Calculated properties

- Zr$_5$Sn$_3$Se (space group P6$_3$/mcm, #193): DFT (r2SCAN) bandwidth of hyperbolic dispersion 0.00 eV, C* (CIE L*C*h) 4, CIELAB L* 73.3, a* (redness/greenness) 4, b* 1, minimum ħω_p over polarizations 1.98 eV
- Ge$_4$Se$_9$ (space group Pca2$_1$, #29): r²SCAN+D4 shear modulus G 9 GPa, elastic modulus 22 GPa